[r2SCAN meta-GGA] Hf2RuAu3 (P4mm): hafnium 5d occupation number per atom = 3.0, band center ε_5d − EF of occupied Hf states = -2.91 eV, ruthenium 4d occupation number per atom = 7.5, band center ε_4d − EF of occupied Ru states = -1.82 eV, gold 5d occupation number per atom = 9.5, band center ε_5d − EF of occupied Au states = -5.26 eV
[r2SCAN+rVV10] Cs2TiI2Br4 (I4/mmm, #139): bromine 4p occupation number per atom = 5.5, occupied Br 4p band center relative to the valence band maximum = -2.06 eV
[r2SCAN+rVV10] C17H14Cu2I2NP (P-1, #2): carbon 2p occupation number per atom = 2.8, occupied C 2p band center relative to the valence band maximum = -5.81 eV, phosphorus 3p occupation number per atom = 2.7, occupied P 3p band center relative to the valence band maximum = -5.09 eV, iodine 5p occupation number per atom = 5.5, occupied I 5p band center relative to the valence band maximum = -2.37 eV
[r2SCAN meta-GGA] FeZr4S8 (C2/m, #12): iron 3d occupation number per atom = 6.5, band center ε_3d − EF of occupied Fe states = -3.04 eV, zirconium 4d occupation number per atom = 2.7, sulfur 3p occupation number per atom = 4.6, band center ε_3p − EF of occupied S states = -4.07 eV
[r2SCAN meta-GGA] Sc2Rh5ZnGe2 (P4/mbm): scandium 3d occupation number per atom = 1.7, band center ε_3d − EF of occupied Sc states = -2.69 eV, rhodium 4d occupation number per atom = 8.5, band center ε_4d − EF of occupied Rh states = -2.81 eV, zinc 3d occupation number per atom = 9.9, band center ε_3d − EF of occupied Zn states = -7.07 eV
[r2SCAN meta-GGA] Ba3ZnPtO6 (R-3c): barium 5p occupation number per atom = 5.8, occupied Ba 5p band center relative to the valence band maximum = -11.42 eV, zinc 3d occupation number per atom = 10, occupied Zn 3d band center relative to the valence band maximum = -5.23 eV, platinum 5d occupation number per atom = 7.7, occupied Pt 5d band center relative to the valence band maximum = -3.57 eV
[r2SCAN meta-GGA] MgAuP (P3m1, #156): gold 5d occupation number per atom = 9.5, band center ε_5d − EF of occupied Au states = -5.24 eV, phosphorus 3p occupation number per atom = 4.4, band center ε_3p − EF of occupied P states = -3.73 eV
[r2SCAN meta-GGA] ErAgGe (P-62m, #189): germanium 4p occupation number per atom = 3.4, band center ε_4p − EF of occupied Ge states = -2.76 eV
[r2SCAN meta-GGA] Sr2RhPd3As4 (P-4m2, #115): arsenic 4p occupation number per atom = 3.8, band center ε_4p − EF of occupied As states = -3.74 eV
[r2SCAN meta-GGA] Pd4InSe8 (F-43m, #216): palladium 4d occupation number per atom = 8.8, band center ε_4d − EF of occupied Pd states = -3.93 eV, indium 5s occupation number per atom = 1.1, band center ε_5s − EF of occupied In states = -6.57 eV, indium 5p occupation number per atom = 1.6, selenium 4p occupation number per atom = 4.3
[r2SCAN+U] Rb2Mn(HPO4)(H2PO4)F2 (P21): phosphorus 3p occupation number per atom = 1.1, occupied P 3p band center relative to the valence band maximum = -5.89 eV, oxygen 2p occupation number per atom = 5.1, occupied O 2p band center relative to the valence band maximum = -3.62 eV, fluorine 2p occupation number per atom = 5.7, occupied F 2p band center relative to the valence band maximum = -3.46 eV
[r2SCAN+U] BaYFe2O5 (Pmma, #51): barium 5p occupation number per atom = 5.9, occupied Ba 5p band center relative to the valence band maximum = -12.65 eV, yttrium 4d occupation number per atom = 1.2, occupied Y 4d band center relative to the valence band maximum = -4.28 eV, iron 3d occupation number per atom = 6.0, occupied Fe 3d band center relative to the valence band maximum = -4.84 eV
[r2SCAN meta-GGA] Rb4MgCdSn2 (C2/m, #12): tin 5p occupation number per atom = 4.0, occupied Sn 5p band center relative to the valence band maximum = -0.90 eV
[r2SCAN+rVV10] RbBaTaO4 (P21/m, #11): rubidium 4p occupation number per atom = 6.0, occupied Rb 4p band center relative to the valence band maximum = -8.76 eV, barium 5p occupation number per atom = 6.0, occupied Ba 5p band center relative to the valence band maximum = -10.05 eV, tantalum 5d occupation number per atom = 2.6, occupied Ta 5d band center relative to the valence band maximum = -2.20 eV
[r2SCAN meta-GGA] Ca2PtZn3Ga4 (P-4m2): platinum 5d occupation number per atom = 9.1, band center ε_5d − EF of occupied Pt states = -3.49 eV, zinc 3d occupation number per atom = 9.9, band center ε_3d − EF of occupied Zn states = -7.67 eV, gallium 4s occupation number per atom = 1.4, band center ε_4s − EF of occupied Ga states = -6.51 eV
[r2SCAN meta-GGA] Hf3Co2Ir (P4/mmm, #123): hafnium 5d occupation number per atom = 3.1, band center ε_5d − EF of occupied Hf states = -2.95 eV, cobalt 3d occupation number per atom = 7.7, band center ε_3d − EF of occupied Co states = -2.63 eV, iridium 5d occupation number per atom = 7.9, band center ε_5d − EF of occupied Ir states = -3.80 eV
[r2SCAN meta-GGA] Ba2CaF8 (Cm, #8): barium 5p occupation number per atom = 5.9, occupied Ba 5p band center relative to the valence band maximum = -8.54 eV, fluorine 2p occupation number per atom = 5.6, occupied F 2p band center relative to the valence band maximum = -1.43 eV
[r2SCAN meta-GGA] Hf2Pd3Au (P4mm, #99): hafnium 5d occupation number per atom = 2.9, band center ε_5d − EF of occupied Hf states = -2.74 eV, palladium 4d occupation number per atom = 9.2, band center ε_4d − EF of occupied Pd states = -3.25 eV, gold 5d occupation number per atom = 9.5, band center ε_5d − EF of occupied Au states = -5.21 eV
[r2SCAN meta-GGA] Cs2Tl2PtO6 (C2/m, #12): platinum 5d occupation number per atom = 7.6, occupied Pt 5d band center relative to the valence band maximum = -3.47 eV, oxygen 2p occupation number per atom = 4.9, occupied O 2p band center relative to the valence band maximum = -2.66 eV
[r2SCAN meta-GGA] fcc metallic lead: lead 6s occupation number per atom = 1.8, band center ε_6s − EF of occupied Pb states = -8.23 eV, lead 6p occupation number per atom = 2.1, band center ε_6p − EF of occupied Pb states = -2.76 eV
[r2SCAN+rVV10] SrHgNpBr6 (P312, #149): mercury 5d occupation number per atom = 10, occupied Hg 5d band center relative to the valence band maximum = -4.53 eV, neptunium 6d occupation number per atom = 2.1, neptunium 5f occupation number per atom = 3.9, occupied Np 5f band center relative to the valence band maximum = -1.74 eV, bromine 4p occupation number per atom = 5.4
[r2SCAN meta-GGA] MnGe (P213): manganese 3d occupation number per atom = 5.8, band center ε_3d − EF of occupied Mn states = -2.63 eV, germanium 4s occupation number per atom = 1.5, band center ε_4s − EF of occupied Ge states = -8.99 eV, germanium 4p occupation number per atom = 3.0, band center ε_4p − EF of occupied Ge states = -4.04 eV
[r2SCAN meta-GGA] Sr6ZnIn (I4/mmm, #139): zinc 3d occupation number per atom = 10, band center ε_3d − EF of occupied Zn states = -7.22 eV, indium 5s occupation number per atom = 1.7, band center ε_5s − EF of occupied In states = -5.16 eV, indium 5p occupation number per atom = 3.6, band center ε_5p − EF of occupied In states = -1.03 eV
[r2SCAN meta-GGA] BaFeGa3 (Pm-3m): barium 5p occupation number per atom = 5.9, band center ε_5p − EF of occupied Ba states = -13.74 eV, iron 3d occupation number per atom = 6.9, band center ε_3d − EF of occupied Fe states = -2.68 eV, gallium 4s occupation number per atom = 1.4, band center ε_4s − EF of occupied Ga states = -6.29 eV
[r2SCAN meta-GGA] MoCrAs3 (C2/m, #12): arsenic 4p occupation number per atom = 3.4, band center ε_4p − EF of occupied As states = -3.46 eV
[r2SCAN meta-GGA] KSr3(CO3)4 (R32): potassium 3p occupation number per atom = 6.0, band center ε_3p − EF of occupied K states = -11.49 eV, carbon 2p occupation number per atom = 1.3, band center ε_2p − EF of occupied C states = -5.86 eV, oxygen 2p occupation number per atom = 4.8, band center ε_2p − EF of occupied O states = -3.07 eV
[r2SCAN meta-GGA] Sr5Ti2N6 (C2/c): titanium 3d occupation number per atom = 2.5, occupied Ti 3d band center relative to the valence band maximum = -1.86 eV, nitrogen 2p occupation number per atom = 4.5, occupied N 2p band center relative to the valence band maximum = -1.32 eV
[r2SCAN meta-GGA] Ba8IrPt2In (P2/m, #10): barium 5p occupation number per atom = 6.0, band center ε_5p − EF of occupied Ba states = -14.15 eV, iridium 5d occupation number per atom = 8.9, band center ε_5d − EF of occupied Ir states = -1.75 eV, platinum 5d occupation number per atom = 9.6, band center ε_5d − EF of occupied Pt states = -2.83 eV
[r2SCAN meta-GGA] LaZnGaAl2 (I-4m2, #119): gallium 4s occupation number per atom = 1.1, band center ε_4s − EF of occupied Ga states = -7.11 eV, gallium 4p occupation number per atom = 2.4, band center ε_4p − EF of occupied Ga states = -3.47 eV, aluminum 3p occupation number per atom = 2.3, band center ε_3p − EF of occupied Al states = -3.17 eV
[r2SCAN meta-GGA] TaPd12Zn3 (P4/mmm, #123): tantalum 5d occupation number per atom = 3.6, band center ε_5d − EF of occupied Ta states = -3.42 eV, palladium 4d occupation number per atom = 9.4, band center ε_4d − EF of occupied Pd states = -2.78 eV, zinc 3d occupation number per atom = 10, band center ε_3d − EF of occupied Zn states = -6.92 eV
[r2SCAN+U] NiCoGeO4 (Imma): nickel 3d occupation number per atom = 8.2, occupied Ni 3d band center relative to the valence band maximum = -3.08 eV, cobalt 3d occupation number per atom = 7.2, occupied Co 3d band center relative to the valence band maximum = -2.58 eV, germanium 4s occupation number per atom = 0.6, occupied Ge 4s band center relative to the valence band maximum = -8.41 eV
[r2SCAN meta-GGA] MnInAlS4 (I-4, #82): manganese 3d occupation number per atom = 5.3, occupied Mn 3d band center relative to the valence band maximum = -2.31 eV, indium 5s occupation number per atom = 0.9, occupied In 5s band center relative to the valence band maximum = -6.40 eV, indium 5p occupation number per atom = 1.5, aluminum 3p occupation number per atom = 1.6